Simulation summary

amorphous InGaZnO4 of low density (5.24 g/cm³), O atom (bonded to 1 In, 1 Ga and 1 Zn; 3.69 Å from the defect) at interstitial H (charge -1; as H on metal; nearest metals In at 1.8 Å, In at 2.9 Å, Zn at 3.3 Å, In at 3.4 Å and Zn at 3.5 Å) by r²SCAN (remark: not checked against measurements; a learned potential made the glass; usually not the lowest form at this charge; without the cell's charged background, about 0.2 eV higher per unit of positive charge; with the core hole its sign may differ) => ΔE_B(O 1s, initial state) with respect to the pristine-film O average -0.51 eV, defect-induced initial-state shift in the O 1s binding energy of the same atom -0.05 eV